Compound; Space group; System; Functional; Remark; Result
α-quartz silicon dioxide; P3221; Al_Si-Sn_Si, N↑ − N↓ equivalent to 1 μB at q = 0 and 0 μB at q = -1; HISS; "the pair isn't bound at some charges; this method missed its lab check"; "acceptor ionization energy (0/-) 2.13 eV; (0/-) acceptor level below the conduction band 6.84 eV"
amorphous In-Ga-Zn-O (In:Ga:Zn = 4:1:1); -; "metal with a share of the trapped electrons at an O vacancy holding one H (charge -1; with two electrons trapped on metals)"; LAK ΔSCF on r2SCAN geometries; "not checked against measurements; a learned potential made the glass; most sites may ionize in a larger cell; some sites aren't minima in HSE06; some sites include a lasting rearrangement of the glass; most sites are probably less stable than at charge +1"; "1σ spread of the Ga 2p core-level binding-energy shift over 9 sites where that atom is Ga 0.21 eV; 1σ spread of the In 3d core-level binding-energy shift over 33 sites where that atom is In 0.25 eV"
amorphous Ga-Zn oxide (Ga:Zn = 2:1); -; "Ga atom (with a share of the trapped electrons; neighbours O at 1.91, 1.95 and 2.05 Å; nearest metal Zn at 2.39 Å; 2.9 Å from the defect) at interstitial H (charge -1; as a hydroxyl; nearest metals Ga at 2.4 Å, Ga at 2.6 Å, Ga at 2.9 Å, Zn at 3.0 Å and Ga at 3.1 Å)"; r2SCAN; "a learned potential made the glass; metals trap two of the electrons"; increase in s-electron count within the atomic sphere relative to the same atom without the defect 0.19
aluminium antimonide; F-43m; PKA on the Sb sublattice, 144-atom simulation box at 0 K, one trajectory at recoil energy 14.3 eV, 4 bonded Al neighbours, knock-on along [0.17 -1 0.01] at 48° to the direction towards one of them, Al atom 4.8 Å forward along the recoil axis and 1.8 Å off it; r2SCAN molecular dynamics; -; "time at which the potential energy reaches its maximum 224.5 fs; distance between the recoiling atom and its original site at the time of maximum PE 4.28 Å; minimum Al–Al pair separation r_min attained in the simulation box 2.37 Å; Al–Sb distance of closest approach in the simulation cell 2.24 Å; minimum Sb–Sb pair separation r_min attained in the simulation box 2.59 Å"
P21/c monoclinic phase of Hf0.5Zr0.5O2 with Ba dopants on 3.12% of cation sites and W co-dopants on 3.12%; -; cell and ions relaxed to zero stress, single Hf15Zr15BaWO64 SQS cell; HSE06; not checked against measurements; average high-frequency dielectric constant ε∞ 4.44
HfF4(-111); -; reaction Hf(Me2amd)* + 3 F* → Hf vacancy + HfF3(Me2amd)(g) (Me2amd = N,N'-dimethylacetamidinate) at a top Hf atom (originally bonded to 6 F), 1.78 nm² cell; rev-vdW-DF2//r2SCAN+rVV10; not checked against measurements; etch product desorption energy 3.04 eV
Al(111) (clean surface); -; ordered monolayer of the thiol C6H6S (R-SH → RS* + ½ H2, R = phenyl), grafting density 4.15 molecules/nm², 2 per simulation cell; optB88-vdW on rev-vdW-DF2 geometries; "this kind of calculation missed its lab check; such changes were mostly too negative; noisy by about 0.05 eV; a thicker slab binds a little more weakly"; change in work function after coating (Δφ) -0.60 eV
TiAlN2 (titanium aluminum nitride); I41/amd; P bound to the Al vacancy; PBEsol on rescaled r2SCAN geometries; "not checked against measurements; the small cell strains the interstitial, raising its energy; the lone vacancy reconstructs, with one Ti atom moved from its own site to a site of Al"; "log₁₀(N_vac/N_host) for a trapped P fraction of 0.5 at T = 100 °C -63.7; log₁₀(N_vac/N_host) for a trapped P fraction of 0.5 at T = 400 °C -35.5; log₁₀(N_vac/N_host) for a trapped P fraction of 0.5 at T = 800 °C -22.4"
diamond (carbon); -; point defect Sc_C, N↑ − N↓ equivalent to 0 μB at q = +1 and 1 μB at q = 0; HISS; "the spin is unsure; may be a broken-symmetry spin state; such values missed their lab check"; "Franck–Condon energy EFC in final charge state +1, from the ground-state geometry of initial charge state 0 0.34 eV; Huang–Rhys factor S for relaxation in charge state +1 from the geometry of charge state 0 13; effective harmonic phonon energy of the q = +1 potential energy curve in the +1/0 configuration coordinate diagram 26 meV; Franck–Condon energy EFC in final charge state 0, from the ground-state geometry of initial charge state +1 0.18 eV; Huang–Rhys factor S for relaxation in charge state 0 from the geometry of charge state +1 8.2; effective harmonic phonon energy of the q = 0 potential energy curve in the +1/0 configuration coordinate diagram 22 meV"
bare monoclinic ZrO2(-111); -; ordered monolayer of the amine C10H6F17N (R-NH2 → RNH2*, R = 1H,1H,2H,2H-perfluorodecyl); optB88-vdW on rev-vdW-DF2 geometries; this kind of calculation missed its lab check; coverage Γ with the lowest energy per adsorbed molecule (2.25 or 3.38) 2.25 molecules/nm²
dangling bond of O3≡Ge• type near the Ge(111)/GeO2 interface; -; d_int = 5.9 Å (in a-GeO2, from interface #2); TASK; "one site in one model; the same calculation in HSE06 missed its lab check"; E(0/-1) − EV, with EV of Ge 0.38 eV
bixbyite yttrium(III) oxide; -; point defect Al_Y, charge +1, spin 1/2, on the Y site with 6 O at a mean 2.28 Å, about C1 symmetry, nucleus: O with 3 Y at 2.23 to 2.34 Å, with the most spin; PBEsol on HSE06 geometries; -; "isotropic hyperfine interaction with the oxygen-17 nucleus -20.4 MHz; uniaxial hyperfine constant b of the oxygen-17 nucleus (A∥ = a + 2b) -81.9 MHz; eQV_zz/h at the ¹⁷O nucleus -9.24 MHz; local spin population from Voronoi analysis 0.558 electrons"
aqueous hydrolysis step [TaO(C2H4NO2)(OH)3]⁻ + H2O → [TaO(C2H4NO2)(OH)4]²⁻ + H⁺; -; ligand, in any protonation state: glycinate; PBE0-D3(BJ)/SMD//B3LYP-D4 with no outer waters and a literature proton hydration energy; "the same calculation in ωB97M-V/SMD missed its lab check; the method's mean absolute error on like measurements is 4.1 log units"; pK_a at 25 °C 18.1
Br-doped 2H-WSe2 (P63/mmc) with 2.08% of Se sites substituted (6.7×10²⁰ cm⁻³); -; neutral dopants periodically arranged in the layered bulk, cell fixed to the undoped r2SCAN+rVV10 one, spin-orbit interaction omitted; LAK on r2SCAN+rVV10 geometries; not checked against measurements; computed host bandgap before doping 1.201 eV
amorphous gallium zinc oxide with an atomic Ga:Zn ratio of 1:5; -; "Ga atom (with a share of the trapped electrons; neighbours O at 1.87, 1.91 and 1.96 Å; nearest metal Zn at 2.48 Å; 4.16 Å from the defect) at interstitial H (charge -1; as a hydroxyl; nearest metals Zn at 2.4 Å, Zn at 2.5 Å, Zn at 2.5 Å, Zn at 2.6 Å and Ga at 2.8 Å)"; LAK on r2SCAN geometries; "such values missed their lab check; a learned potential made the glass; metals trap two of the electrons, and in HSE06 such forms are almost never as stable as charge +1; includes a lasting rearrangement of the glass"; "⁷¹Ga quadrupole coupling C_Q (eQV_zz/h) 21.5 MHz; EFG asymmetry parameter η 0.76"
hexagonal lanthanum(III) oxide; -; Ge_La-N_O, charge +3, spin 1/2, on the O site with 4 La at a mean 2.39 Å, about C1 symmetry, nucleus: Ge with 3 O at 1.75 to 1.77 Å and 1 N at 1.91 Å, part of the defect, 1.91 Å from the atom with the most spin; HSE06; the isotropic part lacks core polarization; "⁷³Ge isotropic HF parameter a 17.3 MHz; ⁷³Ge anisotropic hf coupling A_aniso (A∥ = A_iso + 2A_aniso) 0.61 MHz"
reaction RhCp(CO)* → Rh(Cp)* + CO* on Rh(100); -; -; optB88-vdW//rev-vdW-DF2; "this method puts whole depositions too far uphill; a ligand is bound by another atom than usual; an adsorbate's ring lies on the surface, and has nearly left its metal"; reaction energy with each species adsorbed separately -0.09 eV
aluminium phosphide; F-43m; pure shear stress on the (111) plane in the [-1-12] direction; r2SCAN; past the first instability in r2SCAN; "length of the most stretched Al–P bond at 28% shear strain 2.468 Å; length of the most stretched Al–P bond at 31.5% shear strain 2.504 Å; length of the most stretched Al–P bond at 32.9% shear strain 2.520 Å; length of the most stretched Al–P bond at 35% shear strain 2.547 Å; length of the most stretched Al–P bond at 38.5% shear strain 2.586 Å"
the reaction SiHF3* → SiHF2* + F* on Mo/Si-terminated tetragonal MoSi2(110); -; -; optB88-vdW//rev-vdW-DF2; not checked against measurements; reaction energy with each species adsorbed separately 0.47 eV
diamond cubic elemental silicon; -; Au_Si-Si_i, M_tot = 1 μ_B at q = 0, M_tot = 0 μ_B at q = -1, metastable state at q = 0; r2SCAN; "it has rearranged away from the named sites; one charge is never the lowest (negative U); one vibration describes it poorly; such barriers missed their lab check, and real ones can be far lower"; ΔEb for electron capture, q = 0 (classical, from potential energy curves along the configuration coordinate) 0.00 eV
reaction H2O* + O* → 2 OH* on Ni-terminated δ-Ni2Si(100) (axes b < a < c) precovered with 15.3 Si per nm²; -; 1.05 nm² surface supercell; r2SCAN+rVV10//rev-vdW-DF2; not checked against measurements; reaction energy with each species adsorbed separately -0.26 eV
CO-precovered Mo(110) (12.5 CO per nm²) with adsorbed H2O; -; 1.12 nm² surface supercell; rev-vdW-DF2; this method missed its lab check on clean surfaces; "Ead (negative = bound) -0.50 eV; change in adsorption energy relative to the clean surface (positive = weaker binding) 0.18 eV"
reaction Cu(Me-amd)* → Cu* + Me-amd* on Al-terminated θ-CuAl2(001) precovered with 21.9 Cu per nm²; -; 1.46 nm² cell, Me-amd: N,N'-dimethylacetamidinate; optB88-vdW//rev-vdW-DF2; "the same calculation in rev-vdW-DF2 missed its lab check on clean surfaces' barriers; the surface itself rearranges; the layer rearranges into a lower form than its reference; an adsorbed state may be short-lived; the layer has a lower arrangement that the search missed; the barrier may be too high, as the path starts above the reactants' lowest state; counts from the reactant's rearranged layer; the top may be too high, as its layer is in a higher form than the reactant's; the layer is metastable"; activation energy (Ea) relative to the adsorbed reactant state 0.81 eV
InGaZnO4 with an amorphous structure; -; "interstitial H (charge 0; as H on metal; nearest metals Zn at 1.7 Å, Zn at 1.8 Å, In at 2.4 Å, Zn at 2.5 Å and In at 3.2 Å)"; HSE06; "not checked against measurements; a learned potential made the glass"; ½[ε(q+1/q) − ε(q/q−1)], positive if this form is never stable, counting only the hydride at -1 2.23 eV